Computed values

Task: estimate the r2SCAN+rVV10 result for a parallel bilayer of BN in Ab Bc stacking (under a vertical pressure of 2 GPa, sites lettered from the bottom, anions in capitals) (remark: not checked against measurements).
Answer: valence-band maximum (VBM) at K vs. vacuum above the slab -5.945 eV, fraction of the VBM state localized on layer 1 from the bottom 100 %, fraction of the VBM state localized on layer 2 from the bottom 0.00 %, conduction band minimum at M relative to the top vacuum level -0.895 eV, proportion of the conduction-band-edge state localised in layer 1 from the bottom 36 % and proportion of the conduction-band-edge state localised in layer 2 from the bottom 64 %

Task: estimate the rev-vdW-DF2 result for Ru(CH3CH(CH2)CH3)F4(ad) → RuF4(ad) + CH3CH(CH2)CH3(ad) on RuAl(100) (Al-terminated) (remark: this method puts whole depositions too far uphill).
Answer: ΔrE for separately adsorbed species -0.30 eV

Task: estimate the r2SCAN on r2SCAN+rVV10 geometries result for one He atom in ZrSiO4 with an amorphous structure (single-cell bottleneck in a ring containing 2 zirconium, 3 silicon and 5 oxygen atoms, center-to-nearest-atom distance 1.96 Å in the pristine glass, closest approach 2.18 Å between He and O) (remark: the same calculation in r2SCAN+rVV10 missed its lab check on average over such films; a learned potential made the glass).
Answer: gas permeation barrier, taken as the maximum insertion energy along the easiest path through the glass with respect to the free gas 0.74 eV and diffusion barrier (highest point on the lowest-barrier path through the glass, relative to the lowest-energy site) 0.69 eV

Task: estimate the r2SCAN+rVV10 result for Ti-doped monoclinic Hf0.5Zr0.5O2 (P21/c) with 12.5% of cation sites substituted (stress-free, Hf14Zr14Ti4O64 SQS supercell, one configuration) (remark: not checked against measurements).
Answer: shortest lattice parameter of the pseudocubic cell 5.069 Å, length of the middle pseudocubic axis 5.170 Å and maximum pseudocubic lattice parameter 5.252 Å

Q: What does DFT (LDA) give for polar orthorhombic (Pca21) ZrO2 with Ge on 3.12% of the cation sites and uncompensated vacancies on 3.12% of the O sites (stress-free, one quasi-random Zr31GeO62 cell, uniform polarization reversal with the polar and spacer layers swapping roles) (remark: not checked against measurements)?
A: The polarization reversal barrier is 28.2 meV per formula unit, the ΔE(reversed − initial), same dopant site occupancy is -0.2 meV per formula unit and the ferroelectric polarization Ps along c, half of the total reversal 2P_s is 52.4 μC/cm².

Q: What does RPBE on rescaled rev-vdW-DF2 geometries give for carbon interstitial in the subsurface region of Ta(110) (C areal density 1.6 nm⁻², energetically preferred site between 2.15 and 4.3 Å deep) (remark: the same calculation in rev-vdW-DF2 missed its lab check on pure metals)?
A: The C absorption energy relative to CH4(g) − 2 H2(g) (negative if exothermic) is 0.40 eV and the energy relative to adsorbed C is 0.10 eV.

Q: What does RPBE//rev-vdW-DF2 give for CH3C(N)NC(CH2)O* dissociation to CH3C(N)NC(CH)O* + H* at the (111) surface of copper?
A: The activation energy (Ea) relative to the adsorbed reactant state is 1.37 eV.

Q: What does DFT (r2SCAN) give for an O atom (bonded to 1 In, 1 Ga and 2 Zn; 2.56 Å from the defect) at an O vacancy holding one H (charge -1; as H on metal; the missing O was bonded to 3 In and 1 Ga; nearest metals Ga at 2.0 Å, Ga at 2.2 Å, In at 2.3 Å, In at 2.3 Å and In at 2.9 Å) in amorphous InGaZnO4 (remark: such values missed their lab check; a learned potential made the glass; metals trap two of the electrons, and in HSE06 such forms are almost never as stable as charge +1; includes a lasting rearrangement of the glass)?
A: The ¹⁷O quadrupole coupling C_Q (eQV_zz/h) is 3.00 MHz and the ηQ is 0.44.

Task: estimate the PBE0-D3(BJ)/SMD//B3LYP-D4 with no outer waters result for the aqueous conversion of [Fe(NH3)3(OH)(H2O)2]²⁺ (octahedral, sextet) to [Fe(NH3)3(OH)(H2O)2]²⁺ (octahedral, doublet) (remark: not checked against measurements).
Answer: Gibbs energy change under standard-state conditions at 25 °C 70.2 kJ/mol

Q: What does optB88-vdW//rev-vdW-DF2 give for the cyclo[CH(SiCl2)CHCHCHCH](a) → Cp(a) + SiCl2(a) step on a CoSi2(110) slab with mixed Co–Si termination (remark: not checked against measurements)?
A: The ΔrE for separately adsorbed species is 0.30 eV.

Q: What does HISS give for an O vacancy–N complex near the amorphous Al2O3/bixbyite In2O3(001) interface (distance to interface 1: 2.4 Å, bixbyite In2O3 side) (remark: one site in one model; a metastable level in HSE06; the same calculation in HSE06 missed its lab check)?
A: The thermodynamic charge transition level ε(+3/+2) above the valence-band maximum of bixbyite In2O3 is 2.07 eV, the thermodynamic charge transition level ε(+2/+1) above the valence-band maximum of bixbyite In2O3 is 2.35 eV and the thermodynamic charge transition level ε(+1/0) above the valence-band maximum of bixbyite In2O3 is 1.77 eV.

Q: What does DFT (LDA) give for the tetragonal (P42/nmc) phase of Hf0.5Zr0.5O2 doped with Dy on 12.5% of cation sites, with 3.12% of the O sites vacant for charge compensation (stress-free, Hf14Zr14Dy4O62 SQS supercell, one configuration) (remark: not checked against measurements; the tetragonal cell is distorted, and is tetragonal only on average; nearer to cubic than to tetragonal)?
A: The mean optical dielectric constant is 5.25.

Q: What does PBE0-D3(BJ)//ωB97X-D3(BJ) give for the VCl2I + Cl⁺ + 2e⁻ channel in the electron ionization of gas-phase VCl3I (remark: not checked against measurements)?
A: The thermodynamic threshold (T = 0 K) is 16.04 eV.

Task: estimate the RPBE//rev-vdW-DF2 result for CH2* dissociation to CH* + H* at the (111) surface of molybdenum.
Answer: activation energy (Ea) relative to the adsorbed reactant state 0.43 eV

Q: What does RPBE//rev-vdW-DF2 give for CCHCHCHC adsorbed on Ru(0001) precovered with 9.8 O per nm² (1.02 nm² cell) (remark: the same calculation in rev-vdW-DF2 missed its lab check on clean surfaces)?
A: The formation energy referenced to gas-phase CH4 and H2 is 7.26 eV and the E_ads − E_ads(clean surface), positive if weaker is 1.66 eV.

Task: estimate the transition-state theory on r2SCAN+rVV10 result for the reaction OH* + toluidine → C7H8N* + H2O (toluidine = p-toluidine) on amorphous SiO2 with 4.1 OH per 100 Å² of surface (A = 1.45 nm², P = 10 Pa) (remark: this method missed its lab check on sticking probabilities; one patch of a glass that a learned potential made; the slab has a lower form).
Answer: Arrhenius activation energy of the reaction from the adsorbed state at 250 °C 1.62 eV, log10 of the prefactor of the reaction from the adsorbed state in s⁻¹ at 250 °C 12.2, common logarithm of the forward reaction rate coefficient (per second, from the adsorbed state) at 250 °C -3.4, log10(k_−1/s⁻¹) for the reverse step at 250 °C 2.2 and log10 of the reaction probability per surface collision at 250 °C -11.9

Task: estimate the ωB97M-V//ωB97X-D3(BJ) result for gaseous W(OH)3⁺ (singlet, cation of: trihydroxotungsten).
Answer: E(triplet) − E(singlet) 0.45 eV

Task: estimate the rev-vdW-DF2 result for the reaction IrCl* → Ir* + Cl* on Ir(111) precovered with 9.7 O per nm² (1.03 nm² cell) (remark: this method missed its lab check on clean surfaces' barriers; the layer rearranges into a higher form than its reference, and a lower one may exist; the barrier may be too high, as the path starts above the reactants' lowest state; the saddle has no imaginary mode on a rigid slab; the search may have missed a lower arrangement of the layer).
Answer: activation energy (Ea) relative to the adsorbed reactant state 2.17 eV and reverse barrier height, Eb,rev, from products at infinite separation on the surface 1.57 eV

Task: estimate the ωB97M-V/C-PCM//B3LYP-D4 with no outer waters and a literature proton hydration energy result for the loss of H⁺ from [Co(C2H3O2)(H2O)5]⁺ to give [Co(C2H3O2)(OH)(H2O)4] in water (ligand, in any protonation state: acetate) (remark: the same calculation in ωB97M-V/SMD missed its lab check).
Answer: negative base-10 logarithm of the acid dissociation constant at 25 °C 10.4

Q: What does PBE0-D3(BJ)//ωB97X-D3(BJ) give for the SnBrI2 + I⁺ + 2e⁻ channel in the electron ionization of gas-phase SnBrI3 (remark: not checked against measurements)?
A: The thermodynamic threshold (T = 0 K) is 12.64 eV.

Q: What does HSE06-D3(BJ)//r2SCAN+rVV10 give for a full inhibitor layer of benzotriazole (bound by benzotriazole + OH* → C6H4N3* + H2O) on amorphous HfO2 with 6.7 OH per 100 Å² of surface (1.19 nm² periodic slab, molecular surface concentration 4.2 nm⁻²) (remark: r2SCAN+rVV10 missed its lab check on layers' densities and losses; one patch of a glass that a learned potential made)?
A: The average reaction energy per molecule is -0.52 eV and the ΔE_rxn for re-adsorbing the most weakly bound molecule is -0.19 eV.

Task: estimate the harmonic transition-state theory on rev-vdW-DF2 result for the reaction AlH(CH3)* → Al(CH3)* + H* on Al/Sc-terminated Al3Sc(111) (remark: this method missed its lab check on barriers; no saddle was found on the path).
Answer: lg(k_fwd/s⁻¹) at 200 °C 9.5, lg(k_fwd/s⁻¹) at 300 °C 10.2, lg(k_fwd/s⁻¹) at 400 °C 10.8 and log10 of the reverse rate constant in s⁻¹ at 300 °C, per site at unit coverages 9.6

Q: What does DD-r2SCAN give for a Ni_In center in bixbyite In2O3 (space group Ia-3, #206) (In sublattice position coordinated by 6 O atoms, mean separation 2.18 Å, total spin magnetization 0 μB (charge state +1), 1 μB (charge state 0))?
A: The (+1/0) donor level above the valence band is 1.22 eV and the (+1/0) donor level below the conduction band is 2.30 eV.

Task: estimate the RPBE-D3//r2SCAN+rVV10 result for InMe3 adsorbed on amorphous Al2O3 with 7.2 OH per nm² (molecularly adsorbed at 0.90 per nm²) (remark: not checked against measurements; one small patch, and a learned potential made the glass; the surface is metastable, as it has a lower form; at best metastable, as a reacted form is lower in r2SCAN+rVV10; a bond of the surface opens).
Answer: adsorption energy (negative if bound) -1.07 eV